HSE06 gives a Gaᵢ center in monoclinic gallium(III) oxide (in its lowest form at each charge) (remark: not checked against measurements) a lowest of the three principal elastic dipole components, charge +1, Fermi level pinned to the VBM (positive = lattice dilation) of 19.1 eV, a second-largest principal value of the elastic dipole tensor Pij at q = +1 with the Fermi level at the valence band edge (positive sign for expansion) of 21.2 eV and a most positive principal value of the elastic dipole tensor for charge state +1, Fermi level pinned at the VBM (positive for an expansive defect) of 25.2 eV.